DFT results

We ran LDA (VWN) on Pb2SSe (R3m) (remark: doubtful) and found that its effective mass of electrons is 0.30 m0. When Ca₆SnSiNF (F-43m) is calculated with PET-MAD-S 1.6 (machine-learned potential), the K0 is 50 GPa.